{"compound": "rhombohedral Sb", "space_group": "R-3m", "system": "at 2 GPa", "method": "DFT (r2SCAN)", "Drude plasma energy (mean over directions) [eV]": 2.836, "Drude plasma energy (in the basal plane) [eV]": 3.219, "Drude plasma energy (along c) [eV]": 1.847, "resistivity times mean free path, ρλ (mean over directions) [10⁻¹⁶ Ω m²]": 65.75, "resistivity times mean free path, ρλ (in the basal plane) [10⁻¹⁶ Ω m²]": 52.68, "resistivity times mean free path, ρλ (along c) [10⁻¹⁶ Ω m²]": 130.4}